DFT results

We ran PBEsol on r2SCAN+rVV10 geometries on perovskite BaTiO3 with 1 Bi for Ba and 1 Na for Ba in 8 formula units (lowest arrangement found, stress-free, space group Cm, pseudocubic axes a ≤ b ≤ c) (remark: not checked against measurements; functionals give different space groups) and found that its ⟨Z*aa⟩ of Na is 1.16 e, its average Z*bb(Na) is 1.16 e, its site-averaged BEC of Na along c is 1.29 e, its ⟨Z*aa⟩ of Ti is 6.59 e, its average Z*bb(Ti) is 6.59 e and its site-averaged BEC of Ti along c is 5.21 e.